C on Si's site next to Cl on C's site in 4H-SiC (P63mc) (4H polytype, charge +2, spin 1/2, on the hexagonal site of Si and the quasi-cubic site of C, about Cs symmetry, nucleus: Si with 4 C at 1.90 to 1.98 Å, 3.2 Å from the atom with the most spin) was studied in HSE06 (remark: the isotropic part lacks core polarization), where its isotropic ²⁹Si hyperfine coupling a equals -116 MHz and its axial ²⁹Si hyperfine coupling b (A∥ = a + 2b) equals -6.13 MHz.